Calculated properties

compound, space group, theory, remark, result
Cu(NH3)2Cl2, Cmcm, r2SCAN+rVV10, -, electron mass (along a) 4.3 m_e; electron mass (along c) 5.2 m_e; electron mass (along b) 7.0 m_e
Sc2RhAl8, P4/mmm, r2SCAN, "metallic, and in good metals electrons carry most of the heat", bulk over shear modulus 1.37; longitudinal sound speed 7.47 km/s; transverse sound speed 4.54 km/s; mean sound speed 5.02 km/s; Debye temperature 582 K; minimum lattice thermal conductivity 1.4 W/(m K)
K2Mg(SO4)2·2H2O, P-1, r2SCAN, -, volume 11.4 Å³/atom
La₄Ru₂Ag₅, "P2/m, monoclinic", r2SCAN, -, interband ε2 (0.5 eV) 65; interband ε2 (0.75 eV) 43; interband ε2 (1 eV) 35; interband ε2 (1.25 eV) 29; interband ε2 (1.5 eV) 28; interband ε2 (2 eV) 19
Ce₅V₂O₁₂, "P1, triclinic", r2SCAN+U, -, nearest neighbours (V–O) 1.79 Å; nearest neighbours (Ce–O) 2.32 Å
ordered CoSb₀.₅P₀.₅, "Pmmn, orthorhombic", HSE06, -, theoretical band gap 0.00 eV
Ba3YbTa2O9, P-3m1, r2SCAN, -, sunlight absorbed by an opaque piece 87 %; daylight through a 10 nm film 91 %; width of hyperbolic range 0.00 eV; mean interband ε2 from 800 to 2500 nm 3.4
SrInSnH, P3m1, r2SCAN+rVV10, -, mean Bader basin volume (Sr) 21.0 Å³; mean Bader basin volume (In) 26.6 Å³; mean Bader basin volume (Sn) 39.1 Å³; mean Bader basin volume (H) 10.5 Å³
ScNi5Al7, Imm2, r2SCAN, -, reflectance (450 nm) 50 %; reflectance (550 nm) 50 %; reflectance (633 nm) 51 %; reflectance (650 nm) 53 %
Cr₅SiB₂, "I4/mcm, tetragonal", r2SCAN, -, shear modulus 160 GPa; Young's modulus 363 GPa; Poisson ratio 0.13; density 6.15 g/cm³; hydrostatic bulk modulus 164 GPa; universal anisotropy index 0.03
MgWF₆, "R3̄, rhombohedral", GW (G0W0@r2SCAN), -, theoretical least direct gap 4.27 eV; distance between the two spins' valence tops 5.46 eV; distance between the two spins' conduction bottoms 0.75 eV; quasiparticle weight at valence top 0.80; quasiparticle weight at conduction bottom 0.80
Ti₂Rh₃Sn₂, "R3m, rhombohedral", r2SCAN, -, plasma frequency 1.34 eV; rms Fermi velocity 1.19 ×10⁵ m/s; resistivity times mean free path 35.8 ×10⁻¹⁶ Ω m²; lowest plasma frequency 1.28 eV; highest plasma frequency 1.45 eV; resistivity times mean free path along best axis 29.0 ×10⁻¹⁶ Ω m²
Ca2ZnSn, Amm2, r2SCAN, -, states at the Fermi level per eV per atom of its element (Ca 3d) 0.39; states at the Fermi level per eV per atom of its element (Zn 3d) 0.006; states at the Fermi level per eV per atom of its element (Sn 5s) 0.008; states at the Fermi level per eV per atom of its element (Sn 5p) 0.57
LaRhAgSn2, P4/nmm, r2SCAN, -, states at the Fermi level per eV per atom of its element (La 5d) 0.63; states at the Fermi level per eV per atom of its element (La 4f) 0.095; states at the Fermi level per eV per atom of its element (Rh 4d) 0.47; states at the Fermi level per eV per atom of its element (Ag 4d) 0.059; states at the Fermi level per eV per atom of its element (Sn 5s) 0.028; states at the Fermi level per eV per atom of its element (Sn 5p) 0.42
Y₂RuIrZn, "Imm2, orthorhombic", r2SCAN, -, states at Fermi level with spin-orbit coupling 0.61 per eV per atom; cohesive energy with spin-orbit coupling 5.03 eV/atom
Na₂BiAuCl₆, "P1, triclinic", r2SCAN+rVV10 shifted to the HSE06 gap, -, onset of direct absorption at 1 per μm 4.49 eV; theoretical onset above band gap 0.20 eV; onset of direct absorption at 10 per μm 4.86 eV; direct absorption at 589 nm 0.00 per μm; efficiency of an ideal solar cell 0.5 μm thick by direct absorption 0.0 %
NaTc₁₂Br₂₅, "P1̄, triclinic", r2SCAN+rVV10 shifted to the HSE06 gap, -, refractive index at 589 nm (at 48° from c) 2.89; refractive index at 589 nm (at 53° from b) 3.02; refractive index at 589 nm (at 32° from a) 3.19
ScZr₂Ru₃, "P4/mmm, tetragonal", r2SCAN, -, bulk modulus 179 GPa
Tl₃CrSb₃S₈, "R3̄m, rhombohedral", r2SCAN+rVV10, -, formation energy -0.44 eV/atom
SrVO₃, "I4/mcm, tetragonal", r2SCAN+U, -, nearest neighbours (V–O) 1.85 Å; nearest neighbours (Sr–O) 2.70 Å
C₁₅H₁₃N₃, "P1̄, triclinic", r2SCAN+rVV10, -, theoretical least direct gap slope with log volume 0.88 eV; hydrostatic bulk modulus 9.8 GPa
Cs₃YF₆, "P2₁/c, monoclinic", r2SCAN shifted to the HSE06 gap, -, refractive index at long wavelengths 1.47; electronic permittivity 2.17; refractive index at 589 nm 1.48; birefringence at long wavelengths 0.002; birefringence at 589 nm 0.003; Abbe number 83
KNi(SO₄)F, "Pna2₁, orthorhombic", r2SCAN+U, -, mean electron effective mass 2.90 m_e
Zn₂GaAl₄, "R3̄m, rhombohedral", r2SCAN, -, width of hyperbolic range 0.00 eV; mean interband ε2 from 800 to 2500 nm 72